Computed values

At the r2SCAN meta-GGA level, an O atom (bonded to 1 Ga and 2 Zn; to 1 Ga and 3 Zn without the defect; 3.80 Å from the defect) at interstitial H (charge -1; as H on metal; nearest metals Zn at 1.8 Å, In at 1.9 Å, Zn at 2.5 Å, Ga at 2.8 Å and In at 3.1 Å) in low-density non-crystalline InGaZnO4 (mass density 5.53 g/cm³) (remark: not checked against measurements; a learned potential made the glass; usually not the lowest form at this charge; without the cell's charged background, about 0.2 eV higher per unit of positive charge; with the core hole its sign may differ) shows an initial-state O 1s core-level shift (CLS) from the mean O binding energy in the defect-free film of 0.36 eV and an O 1s BE shift (initial state only, same atom, defective minus pristine) of -0.26 eV.